Q: What does r2SCAN+U give for monoclinic InCuF5 (space group C2/c)?
A: The ⟨V_Bader⟩(Cu) is 9.6 Å³, the ⟨V_Bader⟩(In) is 10.8 Å³ and the ⟨V_Bader⟩(F) is 14.5 Å³.

Task: estimate the r2SCAN+U result for rhombohedral MoMgF6 (space group R-3).
Answer: shear elastic modulus 25.6 GPa, elastic modulus 55.2 GPa, transverse contraction ratio 0.08, density ρ 3.67 g/cm^3, incompressibility K 16.7 GPa and universal elastic anisotropy (A_U) 4.2

Task: estimate the r2SCAN+U result for K2Np3O8(TeO3)2 (space group P-1).
Answer: Bader partial charge averaged over K sites 0.89 e, Bader partial charge averaged over Np sites 2.90 e, Bader partial charge averaged over Te sites 2.39 e and Bader partial charge averaged over O sites -1.09 e

Task: estimate the HSE result for monoclinic C6H7NO2S (space group Pc).
Answer: calculated min. direct gap 4.93 eV and calculated E_g^SOC 4.92 eV

Task: estimate the r2SCAN+rVV10 result for YCuSnSe3 (space group P21/m).
Answer: electron effective mass for density of states calculations 1.2 m_0, effective density of states in the conduction band at 300 K 3.2e+19 per cm³, energy of the next conduction band above the lowest one 0.00 eV, hole eff. mass 1.6 m_0, DOS effective mass m*_DOS (holes) 3.6 m_0 and N_v at 300 K 1.7e+20 per cm³

Q: What does r²SCAN give for orthorhombic CoK3O2 (space group Pnma)?
A: The compression modulus is 29 GPa.

Task: estimate the r²SCAN result for tetragonal Th2PbN2 (space group I4/mmm).
Answer: N_6s(E_F) of Pb in states/(eV·Pb atom) 0.034, N_6p(E_F) of Pb in states/(eV·Pb atom) 0.94, N_6d(E_F) of Th in states/(eV·Th atom) 0.12, N_5f(E_F) of Th in states/(eV·Th atom) 0.085 and N_2p(E_F) of N in states/(eV·N atom) 0.064

Task: estimate the r²SCAN result for monoclinic Ga2Pd8Si (space group C2/m).
Answer: per-atom electron population of the occupied Si(3p) states 2.6 and occupied Si 3p band centre relative to E_F -4.38 eV